Calculated properties

* BaTi₄O₆ (barium titanium oxide) [No. 123]: SOGGA11 density of states N(E) averaged over approximately EF ± 0.4 eV 0.451 states/eV per atom
* (110)-oriented intermetallic RuIrCuAl surface [No. 99], film 8.1 angstroms in thickness: HISS+SOC density of states N(E) averaged over approximately EF ± 0.2 eV 0.424 states/eV per atom
* ScPt2Si2 [P4/nmm]: hybrid DFT (HSE06) density of states N(E) averaged over approximately EF ± 0.4 eV 0.340 states/eV per atom
* chalcopyrite CuInSe₂ [No. 122]: hybrid DFT (HSE06) heat of formation -0.60 eV atom⁻¹; vs lab value: formation enthalpy = -200 kJ/mol
* tetragonal SrMoO₄, Ru_Sr, substituted fraction x = 1/4: optB88-vdW computed widest band gap in the vicinity of the Fermi level 0.618 eV, computed energy gap between occupied and unoccupied states 0.132 eV
* intermetallic TiIrCo₂ [No. 123]: hybrid DFT (HSE06) density of states N(E) averaged over approximately EF ± 0.4 eV 0.524 states/eV per atom
* SmNi₂Sb₂ (samarium nickel antimonide) [No. 129], (100) surface plane, film 4.4 angstroms in thickness: DFT (PBEsol) (remark: not the ground state) mean nearest-neighbour (NN) spacing 2.553 Å, film thickness (nucleus to nucleus) 2.908 Å, smallest interatomic separation 2.488 Å
* Ti₃NbN (titanium niobium nitride) [No. 221], Nbᵢ[0], simulation box of 35 atoms: DFT (PBEsol) density of states N(E) averaged over approximately EF ± 0.4 eV 0.814 states/eV per atom
* LaY2In6 [P6/mmm], (10-10) surface, 22.1 Å film: DFT (r2SCAN) mean nearest-neighbour (NN) spacing 3.036 Å, film thickness (nucleus to nucleus) 20.32 Å, smallest interatomic separation 2.814 Å
* (110)-oriented intermetallic VMnAl₂ surface [No. 216], film 16.6 angstroms in thickness: DFT (r2SCAN) (remark: doubtful) net spin moment 0.14 μB/atom
* (11-20)-oriented Zr₄CN₃ surface [No. 164], film 8.0 angstroms in thickness: r²SCAN+D3(BJ)-ATM WF 3.62 eV
* Sc₈Pd₄AgHgIn₂ [No. 10]: SevenNet-l3i5 (machine-learned potential) compression modulus 83 GPa
* HgZn2Te3 [C2], neutral H interstitial, 24-atom cell: HLE16 computed widest band gap in the vicinity of the Fermi level 0.801 eV, computed energy gap between occupied and unoccupied states 0.000 eV
* Ta₂AlC MAX phase [No. 194], Ag_Ta, substituted fraction x = 1/16: DFT (r2SCAN) energy of substitution 3.31 eV
* Ba₃O₂ (barium oxide) [No. 109], (110) surface plane, film 10.9 angstroms in thickness: hybrid DFT (HSE06) computed bandgap energy 0.00 eV
* TaNiSi [Pnma]: MVS density of states N(E) averaged over approximately EF ± 0.4 eV 0.538 states/eV per atom